DFT results

- Cu1 Pt1 Rh1 Ti1 (space group Pmmm), external pressure of 6 GPa: SG4 calculated band gap 0.0 eV
- Ag1 In1 Sn1 (space group F-43m): M06-SX calculated band gap 0.0 eV
- Co2 Fe1 Ga4 (space group I4/mmm), +2.4% equibiaxial strain in (001): r²SCAN (remark: doubtful) calculated band gap 0.0 eV
- Cu2 La1 Na1 P2 (space group P-3m1): revTPSS calculated band gap 0.0 eV
- YIrAl6 (space group P4/mmm): PBEsol calculated band gap 0.0 eV
- Ge1 Ta2 Ti1 (space group Cmcm): HSE06 calculated band gap 0.0 eV
- C8H6S2 (space group P21/c), +0.75% uniaxial strain along [001]: HSE06+D3 calculated band gap 3.5 eV
- Hf2 S4 Se2 Sn1 (space group P3m1), +1.5% equibiaxial strain in (0001): rev-vdW-DF2 calculated band gap 0.6 eV
- C16H10HgN4S4 (space group C2), at 1 GPa: rVV10 calculated band gap 2.0 eV
- Ag2 I6 Te1 (space group R-3): HSE06+D3 calculated band gap 2.3 eV
- C16H6F4N2O2 (space group P2_1/c), external pressure of 6 GPa: LDA calculated band gap 0.8 eV
- Y2CoNi4Sn3 (space group P-4m2): r²SCAN calculated band gap 0.0 eV